{"compound": "thermal ALD of TiSi2 on Si-terminated C49-TiSi2(021) (axes a < c < b) from Ti(N(CH3)2)2Cl2, then Si3H8", "system": "doses: 10 Pa for 2 s then 100 Pa for 10 s, with 5 s purges", "method": "a mean-field microkinetic model on RPBE//rev-vdW-DF2 (worse than guessing on published processes)", "remark": "this model missed its lab check; growth from the precursor alone may be false; the model has no sink for the precursor's carbon, so any that stays limits growth; some by-products' volatility is assumed; no growth of TiSi2; that may be false, as this functional puts deposition too far uphill", "net Si growth per cycle (400 °C) [atoms/nm²]": 0.00, "net Ti growth per cycle (400 °C) [atoms/nm²]": 0.00}
{"compound": "thermal TiSi ALD (TiCl4 → SiH2I2) on the Si-terminated (210) face of TiSi (axis convention b < c < a)", "system": "doses: 10 Pa for 2 s then 100 Pa for 10 s, with 5 s purges", "method": "a mean-field microkinetic model on optB88-vdW//rev-vdW-DF2 (worse than guessing on published processes)", "remark": "this model missed its lab check; some by-products' volatility is assumed; no growth of TiSi; that may be false, as this functional puts deposition too far uphill", "net Si growth per cycle (100 °C) [atoms/nm²]": 0.00, "net Ti growth per cycle (100 °C) [atoms/nm²]": 0.00, "net Si growth per cycle (200 °C) [atoms/nm²]": 0.00, "net Ti growth per cycle (200 °C) [atoms/nm²]": 0.00, "net Si growth per cycle (300 °C) [atoms/nm²]": 0.021, "net Ti growth per cycle (300 °C) [atoms/nm²]": 0.010}
{"compound": "thermal ALD of ZrSi2 on Si-terminated ZrSi2(021) (axes c < a < b) from Zr(N(CH3)2)4, then SiH4, then H2", "system": "doses: 10 Pa for 2 s then 100 Pa for 10 s then 100 Pa for 10 s, with 5 s purges", "method": "a mean-field microkinetic model on r2SCAN+rVV10//rev-vdW-DF2 (worse than guessing on published processes)", "remark": "this model missed its lab check; growth from the precursor alone may be false; the model has no sink for the precursor's carbon, so any that stays limits growth; unlimited, CVD-like growth from an endless supply of gas, with solid ZrC favoured; the amount may depend on the film's assumed reach; the precursor alone deposits more if its residues can form a compound; not yet steady", "net Si growth per cycle (400 °C) [atoms/nm²]": 62, "net Zr growth per cycle (400 °C) [atoms/nm²]": 31}
{"compound": "thermal ALD of Ti5Si3 on Si/Ti-terminated Ti5Si3(0001) from Ti(CH3)2Cp2, then Si2H6", "system": "doses: 10 Pa for 2 s then 100 Pa for 10 s, with 5 s purges", "method": "a mean-field microkinetic model on r2SCAN+rVV10//rev-vdW-DF2 (worse than guessing on published processes)", "remark": "this model missed its lab check; the model has no sink for the precursor's carbon, so any that stays limits growth; no growth of Ti5Si3; that may be false, as this functional puts deposition too far uphill", "net Si growth per cycle (200 °C) [atoms/nm²]": 0.00, "net Ti growth per cycle (200 °C) [atoms/nm²]": 0.00}